Calculated properties

HSE06 run on GeH (P-3m1) finished: assured density-of-states mass of the holes in HSE06 = 0.51 mₑ, hole mass in the lightest direction within the layers in HSE06 = 0.17 mₑ, ratio of the heaviest to the lightest hole mass within the layers in HSE06 = 1